Simulation summary

r2SCAN shifted to the HSE06 gap + SOC run on orthorhombic AlBi₂Cs₂Li [Ibam, No. 72] finished: computed onset energy in excess of the band gap Eg = 0.37 eV, photon energy hν at the 10 per micron onset of direct absorption = 1.77 eV, coefficient of direct absorption for 589 nm light = 24 per μm, photovoltaic efficiency limit of a 0.5 μm film from direct optical transitions = 19.0 %
r²SCAN run on monoclinic Ag₂AuCu₂Zn₂ [C2/m, No. 12] finished: average volume per atom = 15 Å³ per atom
r²SCAN run on cubic perovskite CaH₃Rb finished: stiffness coefficient c11 = 55.7 GPa, stiffness coefficient c12 = 10.8 GPa, stiffness coefficient c44 = 19.6 GPa
r2SCAN+rVV10 run on orthorhombic C₂CsI₃N₂ [Pmmn, No. 59] finished: per-atom electron population of the occupied Cs(5p) states = 6.0, mean energy of the filled cesium 5p states measured from the valence band edge = -6.76 eV, per-atom electron population of the occupied C(2p) states = 2.3, mean energy of the filled carbon 2p states measured from the valence band edge = -3.75 eV, per-atom electron population of the occupied N(2p) states = 3.5, mean energy of the filled nitrogen 2p states measured from the valence band edge = -3.33 eV